DFT results

Calculations on a Zn atom (bonded to 4 O; 2.93 Å from the defect) at an O vacancy holding one H (charge -1; as H on metal; the missing O was bonded to 1 In, 2 Ga and 1 Zn; nearest metals Ga at 1.8 Å, In at 2.5 Å, Ga at 2.5 Å, Zn at 2.7 Å and Zn at 2.9 Å) in a-InGaZnO4 (low density, 5.53 g/cc) with LAK on r²SCAN geometries (remark: such values missed their lab check; a learned potential made the glass; it may ionize in a larger cell; metals trap two of the electrons, and in HSE06 such forms are almost never as stable as charge +1; includes a lasting rearrangement of the glass) yield a ⁶⁷Zn NMR quadrupolar coupling parameter C_Q of 30.2 MHz.